| crystal | system | method | remark | result |
|---|---|---|---|---|
| non-polar orthorhombic (Pbcn) HfO2 with Al on 6.25% of the cation sites and compensating vacancies on 1.56% of the O sites | clamped to the polar phase's (001) plane at -2% biaxial strain, in its own lowest orientation, one quasi-random Hf30Al2O63 cell | r²SCAN+rVV10 | - | volume per cation 35.49 Å³; mean biaxial stress (tension positive) -1.9 GPa |
| otherwise H-covered Ge(110) | band of the bend of GeH bonded to three Ge (2 modes per cell) at the reacting site before the step AsH3(g) → AsH2* + H* (at two bonded surface atoms (bare Ge and bare Ge)), 1.4 nm² cell | rev-vdW-DF2 | - | intensity-weighted harmonic frequency ΣI_iω_i/ΣI_i 546 1/cm |
| (Al, Y)-codoped HfO2 in the antipolar Pbca structure (6.25% and 6.25% cation substitution, respectively, with compensating vacancies at 3.12% of O sites) | fully relaxed Hf28Al2Y2O62 supercell, one special quasi-random structure | r2SCAN | not checked against measurements; the polar phase is strongly distorted | energy relative to the polar orthorhombic Pca2_1 phase -10.6 meV per formula unit |
| formation of the [Ti(C3H2O4)(OH)3(H2O)]⁻ anion by H⁺ release from aqueous [TiO(C3H2O4)(H2O)3] | ligand, in any protonation state: malonate | ωB97M-V/SMD//B3LYP-D4 with 12 explicit outer waters plus a DLPNO-CCSD(T) correction found without them | the same calculation in ωB97M-V/SMD missed its lab check; the method's mean absolute error on like measurements is 1.9 log units | −log₁₀ Ka (T = 25 °C) 10.3 |